r2SCAN run on CaZn(CO3)2 (space group I-42d) finished: average volume per atom = 11.4 Å^3/atom
r2SCAN run on orthorhombic perovskite YCoO3 finished: average volume per atom = 10.2 Å^3/atom